a-HfO₂ surface covered with fluorine at 6.7 atoms/nm², (dimethylamino)trimethylsilane adsorbed, 1.19 nm² surface unit cell by r2SCAN+rVV10 (remark: one patch of a glass that a learned potential made; the slab has a lower form) -> shortest distance from the molecule's N to the surface's Hf 2.53 Å, percentage elongation of the most stretched Si-N bond of the adsorbate 5 %, net charge of the adsorbed molecule by Bader charge analysis 0.07 e